Relaxed structures from a DFT study of Cl on O's site next to Cl on O's site in Al2O3 (R-3c)

They can include metastable forms, forms that only their symmetry keeps from distorting, and reference structures, such as a clean host or a free molecule. Many lattices were held, and may come from another functional. Learned potentials proposed many of the starting structures, and made any amorphous part.

A supercell with the defect (76 Al, 2 Cl and 112 O atoms, charge +1, net moment 1 μB), relaxed in HSE06:
190
Lattice="4.7596 10.9917 -4.3321 7.1393 -9.6178 -4.3321 -11.8989 -1.374 -4.3321" pbc="T T T"
Al -0.014 -0.024 -11.043
Al -0.005 -2.747 -10.593
Al 2.387 1.369 -10.557
Al -2.362 1.388 -10.528
O 1.638 -2.85 -9.758
O -0.732 -1.261 -9.753
O 4.026 -1.265 -9.755
O -3.101 5.383 -9.754
O -3.086 -5.35 -9.709
O -0.909 -4.117 -9.743
O -3.099 -2.85 -9.746
O -3.307 0.013 -9.744
O 1.456 -0.006 -9.73
O 6.205 0.002 -9.747
O 4.031 1.248 -9.735
O -0.72 1.264 -9.722
O -3.104 2.868 -9.737
O 1.652 2.862 -9.719
O -0.916 4.123 -9.72
O -3.206 -8.217 -9.543
Al -0.004 -5.512 -8.915
Al -2.385 -1.362 -8.908
Al 2.381 -1.371 -8.914
Al 7.137 -1.346 -8.909
Al -4.763 2.746 -8.909
Al 0.008 2.749 -8.853
Al 4.746 2.738 -8.898
Al -2.377 6.869 -8.904
Al -4.656 -5.224 -8.751
Al 2.33 -4.097 -8.459
Al -2.302 -4.088 -8.416
Al -4.766 0.004 -8.417
Al 0.005 0 -8.41
Al 4.761 0.002 -8.427
Al 9.521 -0.014 -8.418
Al -2.383 4.123 -8.414
Al 2.383 4.127 -8.389
Al -4.764 8.229 -8.429
Al -4.575 -8.203 -8.198
O -6.383 -8.342 -7.553
O 0.7 -6.766 -7.583
O -1.446 -5.489 -7.566
O 3.19 -5.514 -7.638
O 0.713 -4.233 -7.59
O 5.419 -4.222 -7.63
O -6.392 -2.637 -7.579
O -1.634 -2.618 -7.583
O 3.101 -2.638 -7.598
O 7.861 -2.625 -7.573
O -3.837 -1.366 -7.58
O 0.924 -1.378 -7.587
O 5.685 -1.364 -7.581
O 10.44 -1.38 -7.579
O -6.41 -0.114 -7.574
O -1.664 -0.119 -7.6
O 3.119 -0.122 -7.594
O 7.866 -0.098 -7.579
O -4.044 1.486 -7.599
O 0.728 1.484 -7.558
O 5.491 1.486 -7.581
O 10.207 1.491 -7.557
O -6.223 2.741 -7.58
O 3.317 2.74 -7.588
O -1.458 2.753 -7.567
O -4.04 4.012 -7.592
O 0.732 4.009 -7.553
O 5.471 4.015 -7.574
O -6.413 5.609 -7.588
O -1.658 5.625 -7.595
O 3.111 5.609 -7.557
O -3.843 6.87 -7.594
O 0.924 6.88 -7.574
O -6.422 8.131 -7.592
O -1.659 8.136 -7.583
O -4.034 9.714 -7.589
O -3.818 -9.661 -7.514
O -1.624 -8.371 -7.507
O -3.99 -6.672 -7.482
O -6.179 -5.441 -7.548
O -3.952 -4.154 -7.514
O 7.999 2.791 -7.541
Al 4.755 -2.726 -6.755
Al -2.399 1.37 -6.78
Al 2.397 1.362 -6.764
Al -4.767 5.497 -6.76
Al -0.004 5.512 -6.758
Al -2.33 -6.86 -6.686
Al 2.304 -6.922 -6.748
Al -7.123 -6.849 -6.729
Al 9.522 -2.762 -6.733
Al -4.753 -2.712 -6.706
Al 0.007 -2.746 -6.75
Al -7.153 1.373 -6.73
Al 7.122 1.377 -6.717
Al 4.756 5.495 -6.722
Al -2.392 9.61 -6.74
Al 4.491 -5.471 -6.402
Al 2.356 -9.638 -6.264
Al -0.007 -5.484 -6.259
Al -7.131 -1.373 -6.263
Al -2.385 -1.376 -6.263
Al 2.39 -1.392 -6.28
Al 7.155 -1.349 -6.27
Al -4.79 2.743 -6.275
Al 4.761 2.744 -6.253
Al 7.144 6.85 -6.254
Al -2.386 6.881 -6.268
Al -4.741 -5.489 -6.162
Al -9.563 2.694 -6.196
Al 0.008 2.748 -6.189
Al 2.383 6.866 -6.249
Cl 6.441 -5.5 -5.502
O 1.677 0.091 -5.46
O -0.992 1.251 -5.477
O -3.142 2.617 -5.464
O 1.784 2.636 -5.453
O -0.803 4.341 -5.47
O 3.993 -9.742 -5.395
O 1.628 -8.14 -5.417
O -0.915 -6.858 -5.394
O 3.773 -6.867 -5.424
O -3.092 -5.598 -5.363
O 1.633 -5.603 -5.416
O -5.476 -3.999 -5.393
O -0.734 -4.018 -5.412
O 3.996 -3.997 -5.445
O -8.044 -2.763 -5.428
O 1.458 -2.766 -5.437
O -3.298 -2.73 -5.393
O 6.226 -2.686 -5.392
O -10.222 -1.526 -5.445
O -5.498 -1.493 -5.41
O -0.726 -1.523 -5.438
O 4.036 -1.495 -5.422
O -7.858 0.096 -5.408
O -3.164 0.087 -5.428
O 6.426 0.118 -5.413
O 3.881 1.341 -5.421
O -5.698 1.373 -5.414
O -7.873 2.628 -5.407
O 6.403 2.636 -5.41
O -5.51 4.237 -5.437
O 4.051 4.234 -5.405
O -3.342 5.51 -5.445
O 1.449 5.509 -5.42
O 6.222 5.492 -5.414
O 4.033 6.746 -5.408
O -0.732 6.804 -5.423
O 6.418 8.34 -5.424
O 1.653 8.358 -5.411
O 3.845 9.567 -5.44
Al 0.02 -0.058 -4.672
Al -2.445 4.128 -4.675
Al -2.381 -4.11 -4.554
Al 2.372 -4.112 -4.571
Al -9.487 -0.031 -4.563
Al -4.803 -0.011 -4.578
Al 4.794 -0.022 -4.576
Al 2.418 4.154 -4.572
Al 4.764 8.217 -4.567
Al 4.533 -8.261 -4.449
Al -2.452 1.295 -4.154
Al 2.316 -6.823 -4.088
Al -0.004 -2.805 -4.118
Al -4.763 -2.747 -4.076
Al 4.762 -2.74 -4.097
Al 2.468 1.339 -4.136
Al -7.162 1.367 -4.086
Al 4.763 5.49 -4.078
Al -0.031 5.568 -4.134
Al -0.015 2.712 -3.561
O 3.122 -5.381 -3.255
O 0.931 -4.142 -3.252
O 3.131 -2.884 -3.26
O 0.799 -1.358 -3.311
O -1.441 -0.067 -3.298
O 3.334 -0.029 -3.262
O 0.8 1.135 -3.335
O -4.058 1.239 -3.253
O -1.796 2.854 -3.346
O 0.952 4.183 -3.29
O -1.644 -2.872 -3.248
O -4.043 -1.267 -3.237
O -6.231 -0.009 -3.25
O 3.09 2.841 -3.228
O 3.117 5.38 -3.237
Al -2.396 -1.393 -2.412
Al 2.46 -1.418 -2.414
Al 0.115 -0.263 -2.074
Cl -0.746 1.46 -1.176
